First-principles data

(0001)-oriented wurtzite-phase ZnO, surface-hydroxylated to 5.6 bridging OH groups/nm², surface Zn atom (bonded to 3 O, and to N of the adsorbate; 1.1 Å below the adsorbate-free surface's top heavy atom; one of 2 alike) beside intact adsorbed Hf(NMe2)4, areal coverage of 0.92 per square nanometer by r2SCAN ΔSCF on r2SCAN+rVV10 geometries (remark: its lab check passed, but had no case like this; the slab has an unscreened polarization field; the slab's own field lowers the top's lines by roughly 0.2 eV against the substrate's; a bond of the surface opens) -> ΔEB(Zn 2p3/2) relative to the substrate line 0.08 eV, initial-state component of the Zn 2p3/2 binding energy shift with respect to the substrate line 0.11 eV